First-principles data

* Ba2MgCdZn2Se6 (C2/m), +1.6% biaxial strain in (010), no Poisson relaxation: DFT (PBEsol) lowest zone-center optical phonon frequency (negative if imaginary) 35.75 cm⁻¹, average electronic part of the relative permittivity 6.941, orientationally averaged refractive index in the long-wavelength limit 2.635
* InGaAl3N5 (Imm2): BEEF-vdW average volume per atom 11.9 Å³ per atom
* CaMgVI6 (P312): PET-OMat-S+D3(BJ) (machine-learned potential) bulk elastic modulus 17 GPa
* Ca2Mg2Se3S (Amm2): hybrid DFT (HSE06) calculated E_g 3.31 eV
* GaAl4P5 (I-4), +1.6% biaxial strain in (001), no Poisson relaxation: GFN1-xTB (tight binding) ΔE vs. the undeformed cell 4.815 meV per atom, ⟨σ_∥⟩ (tension positive) 2.227 GPa
* Zr3NiO (Cmcm), +2% biaxial strain in (001), no Poisson relaxation: DFT (PBEsol) lowest zone-center optical phonon frequency (negative if imaginary) 84.70 cm⁻¹
* Cu4Al3GaGe4 (I4mm): PBEsol+SOC electronic density of states near the Fermi level (within about 0.4 eV) 0.304 states/eV per atom
* ScTiN2 (R-3m): SG4 average volume per atom 10.1 Å³ per atom